hydroxylated monoclinic HfO2(-111), with 2.3 terminal OH, 2.3 bridging OH and 2.3 H2O per nm², surface Hf atom (bonded to 7 O, and to F of the adsorbate; 2.4 Å below the adsorbate-free surface's top heavy atom) beside intact adsorbed MoF6, coverage 0.76 per nm² / r2SCAN ΔSCF on r2SCAN+rVV10 geometries (remark: its lab check passed, but had no case like this; its calibration, in a metal, may not carry over; a bond of the surface opens; less sure for a transition metal in a compound) / EB(Hf 4f7/2) (adsorbate-free surface E_vac = 0, calibrated to one experimental line): 21.37 eV